1. MoAuN<sub>2</sub>(21-30) (space group P6<sub>3</sub>/mmc): PBEsol surface energy 2.00 J/m²
2. Zn<sub>3</sub>Pd (space group I4/mmm): r²SCAN formation energy -0.38 eV per atom
3. UPb<sub>2</sub>O<sub>5</sub> (space group Pbcn): HSE06+D3 calculated band gap 3.10 eV
4. ordered Ge<sub>0.125</sub>Si<sub>0.875</sub>C(110) (space group F-43m): band alignment in G0W0 (on r2SCAN's bands) ionisation energy by G0W0 at the most stable face 7.07 eV, electron affinity by G0W0 4.44 eV
5. ThAgTlS<sub>3</sub> (space group Cmcm): r²SCAN density 6.76 g/cm³, energy above competing phases -4 meV/atom, cohesive energy 4.61 eV/atom
6. CaY2C (space group R-3m), dilute O solute: r²SCAN heat of solution of O on C's site -7.41 eV, heat of solution of O on C's site at saturation -0.84 eV, change of volume by one atom of O on C's site -13.6 Å³
7. CaAs2O6 (space group C2/c), (11-1) surface: r²SCAN surface energy 0.60 J/m²
8. SrH<sub>2</sub>S<sub>4</sub>(001) (space group P-1): r2SCAN+rVV10 semilocal ionisation energy 5.57 eV, semilocal electron affinity 3.80 eV
9. TlAsS<sub>3</sub>(110) (space group Immm): r2SCAN+rVV10 surface energy 0.18 J/m²
10. Zr<sub>2</sub>CN (space group I4<sub>1</sub>/amd): r²SCAN mean surface energy of the equilibrium shape 1.66 J/m², flatness of the equilibrium shape 1, elongation of the equilibrium shape 1.01, sphericity of the equilibrium shape 0.81, formation energy of a 5 nm particle -1.342 eV per atom
11. Ni<sub>9</sub>Fe<sub>3</sub>Mg<sub>2</sub>P<sub>7</sub> (space group P-6): r²SCAN volume 11.9 Å³ per atom
12. Al<sub>5</sub>Nb<sub>2</sub>HfMgSc (space group R-3m): PBEsol bulk modulus 114 GPa